PET-MAD-S 1.6 (machine-learned potential) gives BaSbAs2 (space group #12) a bulk modulus of 33 GPa.

GGA-PBEsol gives Cs2UO4 (space group Cmmm) a bulk modulus of 38 GPa.

MACE-MPA-0 (machine-learned potential) predicts that Ni5PtFeMn (space group #38) has a bulk modulus of 203 GPa.

r²SCAN predicts that Hg2SiS4 (space group #121) has a bulk modulus of 37 GPa.

HSE gives MgBaO2 (space group #123) a bulk modulus of 95 GPa.

GGA-PBEsol gives Ca2SrBaP2O (space group #107) a bulk modulus of 57 GPa.

r²SCAN predicts that CdHg3Se4 (space group R3m) has a bulk modulus of 50 GPa.

MACE-MPA-0 (machine-learned potential) predicts that Nb5Ir4Pd (space group P4/mmm) has a bulk modulus of 239 GPa.

MACE-MPA-0 (machine-learned potential) gives Ga2ZnNa (space group #63) a bulk modulus of 37 GPa.

MACE-MPA-0 (machine-learned potential) predicts that Al6CuRu2 (space group #15) has a bulk modulus of 103 GPa.

r²SCAN gives LaMg2Sr (space group #225) a bulk modulus of 27 GPa.

PET-OMat-S (machine-learned potential) gives Cd12YGd3 (space group #187) a bulk modulus of 53 GPa.

GGA-PBEsol gives Ti2ScAs (space group #63) (in the unit cell of ScZr2As) a bulk modulus of 56 GPa.

r²SCAN predicts that Rb2NaP (space group P63/mmc) has a bulk modulus of 16 GPa.

MACE-MPA-0 (machine-learned potential) predicts that Hf2Ti2Si3 (space group C2/m) has a bulk modulus of 141 GPa.

SevenNet-0 (machine-learned potential) predicts that CaAlF5 (space group Immm) has a bulk modulus of 79 GPa.

r²SCAN predicts that ordered Al0.5In0.5S (space group #166) (in the unit cell of ScInS2) has a bulk modulus of 40 GPa.

GGA-PBEsol gives Al3CuNi2 (space group #156) (in the unit cell of Ni2AgAl3) a bulk modulus of 94 GPa.

rev-vdW-DF2 gives SnMgO2 (space group #107) a bulk modulus of 63 GPa.

r²SCAN gives YbKBr3 (space group #221) a bulk modulus of 25 GPa.

PET-OMAD-S (machine-learned potential) predicts that Zn3HgBeS5 (space group #44) has a bulk modulus of 76 GPa.

SevenNet-0 (machine-learned potential) predicts that Ga2Li2O3Te (space group #5) has a bulk modulus of 45 GPa.

r²SCAN predicts that ordered Sn0.5Si6.5Pb (space group #111) (in the unit cell of SnGe2Si13) has a bulk modulus of 109 GPa.

PET-MAD-S 1.6 (machine-learned potential) predicts that NiFr2H4 (space group #139) has a bulk modulus of 13 GPa.

GGA-PBEsol gives CoPtSi (space group P4/nmm) a bulk modulus of 244 GPa.

r2SCAN+D3(BJ) gives Mo2VReS8 (space group Imm2) a bulk modulus of 59 GPa.

GGA-PBEsol gives UAg2Si2 (space group I4/mmm) a bulk modulus of 124 GPa.

GAM predicts that CdZn7 (space group Fm-3m) has a bulk modulus of 56 GPa.

rev-vdW-DF2 gives NS2 (space group #204) a bulk modulus of 15 GPa.

MACE-MPA-0 (machine-learned potential) gives Zn2Ag4Si2SeSTe6 (space group #1) a bulk modulus of 40 GPa.

r²SCAN predicts that Pd2Co3Si5 (space group #123) (in the unit cell of Co3Ni2Si5) (remark: doubtful: the cells may be in different spin or electronic states, so their differences needn't come from the stated change) has a bulk modulus of 325 GPa.

SevenNet-l3i5 (machine-learned potential) predicts that AcLi3As2 (space group #164) has a bulk modulus of 44 GPa.